When monoclinic GaAl₅P₆ [#6] is calculated with PBE, the calculated minimum vertical band gap is 1.589 eV. We ran r2SCAN+D3(BJ) on SnGeS3Se [Ima2] (-1.5% biaxial strain in the (001) plane) and found that its calculated minimum vertical band gap is 0.538 eV. We ran HSE06 on monoclinic ordered Ga₀.₂₅Al₀.₇₅P₀.₅As₀.₅ [#6] (+2% biaxial strain in the (001) plane) and found that its calculated minimum vertical band gap is 2.149 eV. When tetragonal PbCdO₂ [#129] is calculated with HSE06@PBE, the calculated minimum vertical band gap is 2.545 eV.